Formula  System  Method  Largest sheet-atom displacement [Å]  Total spin magnetic moment [μB]
one Br atom on isolated single-layer h-BN with a tetravacancy of one N and its three neighbours, functionalized with 6 H atoms, one on each rim atom  at the deepest site  r2SCAN+rVV10  2.07  1